Computed values

formula & symmetry & functional & shear modulus of elasticity [GPa] & Young's modulus [GPa] \\
\hline
orthorhombic Sc$_{3}$Au$_{4}$Ga$_{2}$ & Amm2, No. 38 & r²SCAN & 45 & 120 \\